Computed values

rutile TiO2 codoped with 1 Zn_Ti and 2 Sb_Ti per 16 f.u., lowest-energy arrangement found, fully relaxed cell, space group Fmm2, axes of the ideal rutile cell with a ≤ b / DFT-LDA (remark: the same calculation in r2SCAN+rVV10 missed its lab check; the rutile cell can't hold a distortion that may lower it; functionals disagree on whether it's polar; undoped rutile TiO2 comes out much too soft) / soft-mode frequency along a 29 cm-1 / soft-mode frequency along b 29 cm-1 / soft-mode frequency along c 47 cm-1 / soft-mode share of the ionic permittivity along a 0.60 / soft-mode share of the ionic permittivity along b 0.60 / soft-mode share of the ionic permittivity along c 0.73
perovskite SrTiO3 with 1 Ca for Sr and 1 Zr for Ti in 8 formula units, one quasi-random cell, stress-free, space group P1, pseudocubic axes a ≤ b ≤ c / DFT-LDA (remark: the same calculation in r2SCAN+rVV10 missed its lab check; the perovskite cell's tilts and polarity may come from its cation order; the cell is polar, so this may be a frozen ferroelectric's response; omits the quantum motion that keeps real SrTiO3 non-polar) / soft-mode frequency along a 92 cm-1 / soft-mode frequency along b 52 cm-1 / soft-mode frequency along c 144 cm-1 / soft-mode share of the ionic permittivity along a 0.14 / soft-mode share of the ionic permittivity along b 0.21 / soft-mode share of the ionic permittivity along c 0.16
Ca4Hf3O10 in the Ruddlesden-Popper structure, film with +2% equibiaxial strain in the (001) plane, P21/c symmetry, Ruddlesden-Popper prototype cell axes, a ≤ b / DFT (PBEsol) (remark: the same calculation in r2SCAN+rVV10 missed its lab check; the Ruddlesden-Popper cell can't hold tilts that may lower it; r2SCAN+rVV10 missed a lab check of how strain shifts anatase's soft mode) / soft-mode frequency along a 152 cm-1 / soft-mode frequency along b 152 cm-1 / soft-mode frequency along c 120 cm-1 / soft-mode share of the ionic permittivity along a 0.16 / soft-mode share of the ionic permittivity along b 0.16 / soft-mode share of the ionic permittivity along c 0.15
rutile TiO2 with 2 Ti replaced by In and 1 oxygen vacancy in a supercell of 16 formula units, lowest-energy configuration found, relaxed to zero stress, space group P1, parent rutile axes with a ≤ b / DFT (PBEsol) (remark: the same calculation in r2SCAN+rVV10 missed its lab check; the rutile cell can't hold a distortion that may lower it; undoped rutile TiO2 comes out much too soft) / soft-mode frequency along a 218 cm-1 / soft-mode frequency along b 127 cm-1 / soft-mode frequency along c 64 cm-1 / soft-mode share of the ionic permittivity along a 0.19 / soft-mode share of the ionic permittivity along b 0.13 / soft-mode share of the ionic permittivity along c 0.52
rock-salt CaO with 8 Sr for Ca in 16 formula units, one quasi-random cell, stress-free, space group P1, pseudocubic axes a ≤ b ≤ c / DFT (PBEsol) (remark: the same calculation in r2SCAN+rVV10 missed its lab check) / soft-mode frequency along a 149 cm-1 / soft-mode frequency along b 159 cm-1 / soft-mode frequency along c 162 cm-1 / soft-mode share of the ionic permittivity along a 0.20 / soft-mode share of the ionic permittivity along b 0.15 / soft-mode share of the ionic permittivity along c 0.15
S-substituted rutile TiO2 (1 S_O per 16-f.u. cell), stress-free, space group Fmm2, the ideal rutile cell's axes a ≤ b / DFT (PBEsol) (remark: the same calculation in r2SCAN+rVV10 missed its lab check; the rutile cell can't hold a distortion that may lower it; the cell is polar, so this may be a frozen ferroelectric's response; undoped rutile TiO2 comes out much too soft) / soft-mode frequency along a 36 cm-1 / soft-mode frequency along b 36 cm-1 / soft-mode frequency along c 44 cm-1 / soft-mode share of the ionic permittivity along a 0.70 / soft-mode share of the ionic permittivity along b 0.70 / soft-mode share of the ionic permittivity along c 0.67
rutile TiO2–GeO2 with (101) superlattice ordering, bilayer period of 3 + 1 cation planes, zero-stress P21/c phase, directions indexed as in ideal rutile / r2SCAN+rVV10 (remark: this method missed its lab check; undoped rutile TiO2 comes out much too soft) / soft-mode frequency along a 69 cm-1 / soft-mode frequency along b 119 cm-1 / soft-mode frequency along c 69 cm-1 / soft-mode share of the ionic permittivity along a 0.40 / soft-mode share of the ionic permittivity along b 0.30 / soft-mode share of the ionic permittivity along c 0.35
perovskite CaTiO3:K,Ta with 1 K_Ca and 1 Ta_Ti per 8 formula units, P1, one SQS, σij = 0, pseudocubic frame with a ≤ b ≤ c / DFT (PBEsol) (remark: the same calculation in r2SCAN+rVV10 missed its lab check; the perovskite cell's tilts and polarity may come from its cation order; the cell is polar, so this may be a frozen ferroelectric's response) / soft-mode frequency along a 68 cm-1 / soft-mode frequency along b 84 cm-1 / soft-mode frequency along c 192 cm-1 / soft-mode share of the ionic permittivity along a 0.51 / soft-mode share of the ionic permittivity along b 0.14 / soft-mode share of the ionic permittivity along c 0.11
rock-salt MgO with 4 B for Mg and 2 Mg vacancies per 16 formula units, most stable configuration found, fully relaxed, monoclinic Cm, pseudocubic a ≤ b ≤ c / DFT-LDA (remark: the same calculation in r2SCAN+rVV10 missed its lab check; the rock-salt cell is partly reconstructed) / soft-mode frequency along a 479 cm-1 / soft-mode frequency along b 479 cm-1 / soft-mode frequency along c 392 cm-1 / soft-mode share of the ionic permittivity along a 0.11 / soft-mode share of the ionic permittivity along b 0.11 / soft-mode share of the ionic permittivity along c 0.18
perovskite PbTiO3, (111) film at -2% biaxial strain, space group Cm, pseudocubic axes a ≤ b ≤ c / DFT-LDA (remark: the same calculation in r2SCAN+rVV10 missed its lab check; functionals give different space groups; the cell is polar, so this may be a frozen ferroelectric's response; one mode may be slightly unstable; r2SCAN+rVV10 missed a lab check of how strain shifts anatase's soft mode) / soft-mode frequency along a 66 cm-1 / soft-mode frequency along b 66 cm-1 / soft-mode frequency along c 66 cm-1 / soft-mode share of the ionic permittivity along a 0.24 / soft-mode share of the ionic permittivity along b 0.24 / soft-mode share of the ionic permittivity along c 0.79
NaCl-type MgO with 4 Cd substituted for Mg per 16 formula units, P1, one SQS, σij = 0, pseudocubic frame with a ≤ b ≤ c / DFT (PBEsol) (remark: the same calculation in r2SCAN+rVV10 missed its lab check) / soft-mode frequency along a 263 cm-1 / soft-mode frequency along b 284 cm-1 / soft-mode frequency along c 261 cm-1 / soft-mode share of the ionic permittivity along a 0.10 / soft-mode share of the ionic permittivity along b 0.09 / soft-mode share of the ionic permittivity along c 0.21
rock-salt MgO with 4 Be for Mg in 16 formula units, one quasi-random cell, (001) film clamped to the lattice of NbN, space group P1, pseudocubic axes a ≤ b / r2SCAN+rVV10 (remark: this method missed its lab check; the rock-salt cell is far from its ideal form; the film keeps a shear from its dopants' order; r2SCAN+rVV10 missed a lab check of how strain shifts anatase's soft mode) / soft-mode frequency along a 195 cm-1 / soft-mode frequency along b 137 cm-1 / soft-mode frequency along c 195 cm-1 / soft-mode share of the ionic permittivity along a 0.08 / soft-mode share of the ionic permittivity along b 0.39 / soft-mode share of the ionic permittivity along c 0.05